Computed values

| formula | space group | system | theory | result |
|---|---|---|---|---|
| CuHgBe2AlTe5 | C222 | - | r2SCAN meta-GGA | net magnetization 0.00 μ_B/atom |
| MgAl2Te4 | R-3m | - | optB88-vdW | mass density 4.42 g/cm³; signed distance to the hull of all other phases (positive above) 38 meV per atom |
| Al3TeSeS | P1 | - | HSEsol | atomic volume 26.4 A^3/atom |
| NaSc7Hf2N10 | R3m | - | DFT-LDA | net magnetization 0.00 μ_B/atom |
| TlBi7Ga16O36 | Pm | - | r²SCANh | formation energy from the elements -1.80 eV/atom |
| LiCo2Ni6Ga9As2(001) surface | P2/m | treated as non-magnetic | DFT (PBEsol) | electron work function 4.55 eV |
| RhTc2O6 | P-31m | neutral O vacancy defect | r2SCAN meta-GGA | vacancy-induced change in total magnetic moment 0.00 Bohr magnetons |
| CdNiSi2O6 | C2/c | - | r²SCAN+U | bulk modulus B0 108 GPa |